According to DFT (r2SCAN), WO2 [P21/c] has an electronic density of states near the Fermi level (within about 0.4 eV) of 0.144 states/eV per atom.

According to DFT (r2SCAN), a neutral H interstitial defect (H_i) in C5 Mo2 Ta1 W2 [P3m1, #156] (40-atom simulation cell, with respect to the elemental phases) has a formation enthalpy of -0.1 eV.